Calculated properties

## Cu2V2O7 (space group P-1), temperature: 300, grain: 50, mass of: V, mass: 180.9
Boltzmann equation in r2SCAN+U, with V's mass set to 180.9 results
remark: without scattering by spins
κ$_{lat}$,b(300 K) from r²SCAN+U BTE calculations with the mass of one atomic species changed: 2.03 W m-1 K-1
phonon thermal conductivity in the c direction at 300 K from the BTE with r2SCAN+U force constants and an artificial mass for one element: 2.08 W m-1 K-1
orientation-averaged lattice thermal conductivity κ$_{lat}$ with boundary scattering in 50 nm grains and a modified mass for one element (r²SCAN+U, BTE, T = 300 K): 1.68 W m-1 K-1

## NiBi$_2$O$_6$ (space group P4$_2$/mnm), temperature: 300, mass of: O, mass: 64.0
Boltzmann equation in r2SCAN+U, with O's mass set to 64 results
remark: without scattering by spins
κ$_{lat}$,b(300 K) from r²SCAN+U BTE calculations with the mass of one atomic species changed: 5.89 W m-1 K-1
phonon thermal conductivity in the c direction at 300 K from the BTE with r2SCAN+U force constants and an artificial mass for one element: 7.55 W m-1 K-1